Calculated properties

## hexagonal Ni₂Si [No. 189]
r²SCAN results
superconducting critical temperature Tc at μ* = 0.10: 0.00 K
superconducting critical temperature Tc at μ* = 0.16: 0.00 K

## triclinic Ge₃Si₁₃ [No. 1]
r²SCAN results
remark: signs depend on the cell's orientation
Pockels tensor component r53: 0.00 pm/V
Pockels tensor component r21: 0.00 pm/V
Pockels tensor component r31: 0.00 pm/V
Pockels tensor component r13: 0.00 pm/V
Pockels tensor component r62: 0.00 pm/V
Pockels tensor component r11: 0.00 pm/V